{"compound": "KH2OCl3", "space_group": "Pc", "method": "DFT-PBEsol", "mean interatomic distance between chlorine and its 2 nearest neighbouring atoms [Å]": 2.275}